{"formula": "OsBiSe", "sg": "P21/c, monoclinic", "case": "(010) face, 9.6 Å thick film", "xc": "rev-vdW-DF2", "remark": "doubtful: it includes the strain energy of another functional's geometry", "specific surface energy [J m-2]": 1.09}
{"formula": "W2Mn4GeSi", "sg": "P4/mmm, tetragonal", "xc": "MACE-MPA-0 (machine-learned potential)", "V/N [Å³/atom]": 12.4}
{"formula": "GaAl5As4Sb2", "sg": "P3m1, trigonal", "case": "Pb(Al) (site 2 of 5), 1 of 20 replaced", "xc": "HSE", "remark": "doubtful", "net spin magnetization integrated over the cell [Bohr magnetons]": 0.000, "maximum local spin moment [Bohr magnetons]": 0.000}
{"formula": "NpGe3", "sg": "P4/mmm, tetragonal", "xc": "GGA-PBEsol", "density of states within about 0.4 eV of the Fermi energy [states/eV per atom]": 1.369, "maximum local spin moment [Bohr magnetons]": 2.956}
{"formula": "Hf2Al", "sg": "P63/mmc, hexagonal", "xc": "GGA-PBEsol", "elastic Debye temperature θ_D [K]": 297.3}
{"formula": "CaZnIn", "sg": "Pnma", "case": "neutral In-on-Zn antisite, 24-atom cell", "xc": "r²SCAN", "density of states within about 0.4 eV of the Fermi energy [states/eV per atom]": 0.364}
{"formula": "Zr6Ti12O", "sg": "R-3m", "case": "(0001) surface, 9.6 Å film", "xc": "r²SCAN", "electron work function [eV]": 4.39}
{"formula": "Nb4N5", "sg": "I4/m, tetragonal", "case": "(110) face, 19.3 Å thick film", "xc": "GGA-PBEsol", "electron work function [eV]": 3.57}
{"formula": "La6AlSb2", "case": "(10-10) film, about 7 Å thick (on the ordered crystal's own axes), with Y for the outermost La", "xc": "HSE", "electron work function [eV]": 3.05}
{"formula": "TiTaCu", "sg": "P4/nmm", "xc": "OFR2", "density of states within about 0.2 eV of the Fermi energy [states/eV per atom]": 0.947}
{"formula": "La3NTeSe", "sg": "P21/m, monoclinic", "case": "(010) face, 6.3 Å thick film", "xc": "HSE", "density of states within about 0.2 eV of the Fermi energy [states/eV per atom]": 0.624}
{"formula": "SbTe", "sg": "P-3m1, trigonal", "case": "Fe(Sb) (site 2 of 3), 1 of 24 replaced", "xc": "r2SCAN+rVV10", "lattice constant a [angstrom]": 4.274, "length of lattice vector c [angstrom]": 24.13, "avg. dopant–NN distance (6 neighbors) [angstrom]": 2.861, "volume change per atom [%]": -1.712}
{"formula": "Mg3RuPd2InGe2", "sg": "Amm2", "xc": "SOGGA", "V/N [Å³/atom]": 16.4}
{"formula": "VSe2", "sg": "R3m", "xc": "HSE06+D3", "calculated band gap [eV]": 0.77}
{"formula": "ScTiNi2", "sg": "P4/mmm", "xc": "GGA-PBEsol", "density of states within about 0.4 eV of the Fermi energy [states/eV per atom]": 0.983}
{"formula": "V4MoCr3", "sg": "Pmmm, orthorhombic", "xc": "GGA-PBEsol", "density of states within about 0.4 eV of the Fermi energy [states/eV per atom]": 0.954}
{"formula": "NbMoSe2Te2", "sg": "Cm", "case": "sheet, 1 layer", "xc": "rev-vdW-DF2", "cleavage energy [J m-2]": 0.46}
{"formula": "TaO", "sg": "Pm-3m, cubic", "case": "(110) face, 6.9 Å thick film", "xc": "r²SCAN", "electron work function [eV]": 3.40}
{"formula": "Nb4Co3RuAl2", "sg": "C2, monoclinic", "xc": "HSE", "remark": "doubtful: the cell and its end members may not have kept one structure", "energy relative to the composition-weighted average of Nb2Co2Al and Nb2Ru2Al in their Immm forms [meV atom⁻¹]": -7.218}
{"formula": "WTe2", "sg": "P-6m2, hexagonal", "case": "2D slab, layer count 2", "xc": "rVV10", "CBM depth below vacuum [eV]": 3.82}
{"formula": "LiCu2TaSeS3", "sg": "Cm, monoclinic", "xc": "HSE", "remark": "doubtful", "hole effective mass m_h* harmonically averaged over directions [m_e]": 0.853}
{"formula": "Tl4InBr5", "sg": "I4/m, tetragonal", "xc": "GGA-PBEsol", "elastic stiffness coefficient c13 [GPa]": 7.33, "elastic stiffness coefficient c33 [GPa]": 48.48, "elastic stiffness coefficient c44 [GPa]": 2.87, "Voigt-Reuss-Hill Poisson ratio ν_VRH": 0.347, "speed of sound (longitudinal, polycrystalline) [km s⁻¹]": 2.202, "polycrystalline transverse sound velocity [km s⁻¹]": 1.066}
{"formula": "NiCuTe", "sg": "F-43m, cubic", "case": "Ni(i)×, 24 atoms per supercell", "xc": "r²SCAN", "largest host-atom relaxation distance [angstrom]": 0.064}
{"formula": "Na2CoSnO4", "sg": "P2/m, monoclinic", "case": "Cl(O) (3-fold site), 1 of 16 replaced", "xc": "SCAN+rVV10", "remark": "doubtful: it includes the strain energy of another functional's geometry", "substitution energy E_sub [eV]": 2.88}